{"compound": "Ba2TiTaO6", "space_group": "Fm-3m, cubic", "method": "HSE06", "calculated band gap [eV]": 0.0}
{"compound": "C12H10Cl2HgN2O4", "space_group": "P-1, triclinic", "system": "-1.5% biaxial strain in the (001) plane", "method": "HSE06+D3", "CBM effective mass [m0]": 4.53}
{"compound": "Hf3PtS8", "space_group": "P-3m1, trigonal", "system": "on the lattice of Hf3PtSe8", "method": "TM", "calculated band gap [eV]": 1.2}
{"compound": "K3Ag3As2", "space_group": "R-3m, rhombohedral", "method": "r²SCAN", "formation energy from the elements [eV per atom]": -0.4}
{"compound": "CaInAlSe4", "space_group": "I-4, tetragonal", "system": "+2% biaxial strain in the (100) plane", "method": "HSE06", "V/N [Å³ per atom]": 31}
{"compound": "W3Ta2MoAl2", "space_group": "Pm, monoclinic", "method": "PBEsol", "average DOS within approximately ±0.2 eV of the Fermi level [states/eV per atom]": 0.543}
{"compound": "Fe3Ga2Si4", "space_group": "Cmcm", "method": "HSE06", "average DOS within approximately ±0.4 eV of the Fermi level [states/eV per atom]": 0.144}
{"compound": "ordered Si0.5Ge0.3Sn0.2", "space_group": "Cm, monoclinic", "system": "+1.5% uniaxial strain along [001]", "method": "GFN1-xTB (tight binding)", "V/N [Å³ per atom]": 24}
{"compound": "Cd2Zn3S2Te3", "space_group": "R3m", "method": "r²SCAN", "calculated direct band gap [eV]": 0.492}
{"compound": "Na2ThP2", "space_group": "P-3m1, trigonal", "method": "HSEsol", "remark": "without LO-TO splitting", "highest optical phonon frequency at Γ [cm-1]": 274}
{"compound": "ordered Ta0.5Nb0.5Ru2", "space_group": "P-3m1, trigonal", "method": "HISS", "average DOS within approximately ±0.4 eV of the Fermi level [states/eV per atom]": 0.752}
{"compound": "Ca2Pt2Ga", "space_group": "Immm, orthorhombic", "method": "PET-OMat-S (machine-learned potential)", "lowest Γ-point phonon frequency excluding acoustic modes (imaginary reported as negative) [cm-1]": 88.18}